Computed values

* Cd6TiO8 in Fm-3m: SevenNet-0 (machine-learned potential) shear modulus (Hill average) 36.89 GPa, Young's modulus (Hill average) 100.8 GPa, elastic constant C11 167.4 GPa, elastic constant C12 104.2 GPa, elastic constant C44 40.87 GPa, Poisson's ratio (Hill average) 0.366
* Ti2TaMo3 in P2/m: EAM (force field) shear modulus (Hill average) 81.01 GPa, Young's modulus (Hill average) 212.0 GPa, Poisson's ratio (Hill average) 0.309, longitudinal speed of sound in a polycrystal 5.569 km/s, transverse speed of sound in a polycrystal 2.930 km/s, elastic Debye temperature 382.7 K
* TiIrCuAl in F-43m: MACE-MPA-0 (machine-learned potential) shear modulus (Hill average) 37.94 GPa, Young's modulus (Hill average) 106.8 GPa, elastic constant C11 198.4 GPa, elastic constant C12 188.1 GPa, elastic constant C44 103.1 GPa, Poisson's ratio (Hill average) 0.407
* In2Ga3N3As2 in R3m: MACE-MPA-0 (machine-learned potential) shear modulus (Hill average) 21.53 GPa, Young's modulus (Hill average) 59.05 GPa, elastic constant C11 93.25 GPa, elastic constant C12 49.28 GPa, elastic constant C13 75.55 GPa, elastic constant C33 153.7 GPa